We ran GGA-PBE on a thin film exposing the (101) face of Mn2BaP2 (around 11 Å in thickness) and found that its electronic DOS in a window of about ±0.2 eV centered on the Fermi energy is 0.677 states/eV per atom, its spin polarisation near the Fermi level is -37.75 % and its maximum spin magnetic moment on a single atom is 2.807 Bohr magnetons.
We ran r²SCAN on a thin film exposing the (0001) face of Fe (around 10 angstroms thick, outermost iron swapped out for copper) (remark: doubtful) and found that its electronic DOS in a window of about ±0.2 eV centered on the Fermi energy is 0.878 states/eV per atom.